| crystal | space group | case | functional | ¹⁴N isotropic hyperfine coupling constant [MHz] | b(¹⁴N) in A∥ = a + 2b [MHz] | e²Qq/h (¹⁴N) [MHz] | asymmetry parameter η | atomic spin population (Voronoi partitioning) [electrons] | local s-channel spin population (PAW-sphere projection) [electrons] |
|---|---|---|---|---|---|---|---|---|---|
| beta-Si3N4 | P63/m | P on Si's site next to interstitial O, charge 0, spin 1/2, about Cs symmetry, nucleus: N with 3 Si at 1.73 Å, 2.8 Å from the atom with the most spin, mean of 2 alike | hybrid DFT (HSE06) | 1.43 | 1.12 | -2.33 | 0.09 | 0.016 | 0.001 |